First-principles data

Task: estimate the PBE+D3(BJ) result for the (110) surface of MgO (16.4 Å film).
Answer: electron affinity χ 2.64 eV
Experiment gives MgO (Fm-3m) an electron affinity of 1 eV.

Task: estimate the HSE06@PBE result for the (111) surface of vacancy-ordered double perovskite Rb2TeCl6 [Fm-3m] (18.3 Å film).
Answer: calculated direct band gap 3.556 eV

Task: estimate the r2SCAN meta-GGA result for substitutional vanadium on the Ti site in Ti2ZrHf3N6 [P-1] (1 in 4).
Answer: a-axis lattice constant 3.159 Å, lattice parameter b 5.438 Å, unit-cell parameter c 8.325 Å, average distance from the dopant site to its 6 nearest neighbors 2.218 Å and relative change in volume per atom 0.065 %

Task: estimate the RPBE result for the (110) surface of PbCl2 [Fm-3m] (4.9 Å film) (remark: doubtful: it includes the strain energy of another functional's geometry).
Answer: surface energy per unit area -0.02 J/m²